- SrPt4Ga2Al [R-3m]: r2SCAN meta-GGA bulk modulus 109 GPa
- MgPb2As2 [Cmc21]: r²SCAN+rVV10 formation energy from the elements -0.28 eV per atom